First-principles data

InAg₂Sr₂ (C2/c)
functional: DFT (PBEsol)
energy of formation: -0.36 eV per atom

Zn₄Mg₂Se₄STe (Cm)
functional: MACE-MPA-0 (machine-learned potential)
energy of formation: -0.84 eV per atom

alpha-germanium nitride
functional: r2SCAN+D3(BJ)-ATM
energy of formation: -0.20 eV per atom
measured: Ge3N4 (phase not stated): formation enthalpy -15.7 kcal/mol, or -0.0973 eV/atom (298 K)

Sn₅CGe₄ (I4̄)
functional: r2SCAN meta-GGA
energy of formation: 0.23 eV per atom